Computed values

C4La2O6 [C2/m, No. 12] was studied in r2SCAN, where its high-frequency dielectric constant ε∞ (r2SCAN) equals 3.75.
Within r2SCAN, CsNaO [P21/c, No. 14] is found to have a high-frequency dielectric constant ε∞ (r2SCAN) of 3.50.
Within r2SCAN, O2Ti-II is found to have a high-frequency dielectric constant ε∞ (r2SCAN) of 6.69. Experimentally, O2Ti (rutile, P42/mnm) has an electronic permittivity of 7.3 (square of refractive index).
BeSe2Zn [Cm, No. 8] was studied in r2SCAN, where its high-frequency dielectric constant ε∞ (r2SCAN) equals 6.01.
Hg2KLaSe4 [P-3m1, No. 164] was studied in r2SCAN, where its high-frequency dielectric constant ε∞ (r2SCAN) equals 7.57.
Within r2SCAN, AsBr6Cs2Na [Fm-3m, No. 225] is found to have a high-frequency dielectric constant ε∞ (r2SCAN) of 3.70.
O4Sr3 [Cm, No. 8] was studied in r2SCAN, where its high-frequency dielectric constant ε∞ (r2SCAN) equals 3.40.
Zn2Te3O8 [C2/c] was studied in r2SCAN, where its high-frequency dielectric constant ε∞ (r2SCAN) equals 4.16.
Ca2I6Pb [P-31m, No. 162] was studied in r2SCAN, where its high-frequency dielectric constant ε∞ (r2SCAN) equals 4.41.
nantokite (ClCu) was studied in r2SCAN, where its high-frequency dielectric constant ε∞ (r2SCAN) equals 4.53. When ClCu (F-43m) is measured, the electronic permittivity is 3.7.
YSeCl [Pmmn] was studied in r2SCAN, where its high-frequency dielectric constant ε∞ (r2SCAN) equals 4.54.
F3MoO3Rb3 [R3, No. 146] was studied in r2SCAN, where its high-frequency dielectric constant ε∞ (r2SCAN) equals 2.45.
Mg3ScO3N [P4/nmm] was studied in r2SCAN, where its high-frequency dielectric constant ε∞ (r2SCAN) equals 4.55.
Within r2SCAN, Ag2GeS3 [Cmc21, No. 36] is found to have a high-frequency dielectric constant ε∞ (r2SCAN) of 7.23.
Within r2SCAN, CdLiSb [F-43m, No. 216] is found to have a high-frequency dielectric constant ε∞ (r2SCAN) of 16.13.
CsH [P63/mmc, No. 194] was studied in r2SCAN, where its high-frequency dielectric constant ε∞ (r2SCAN) equals 3.02.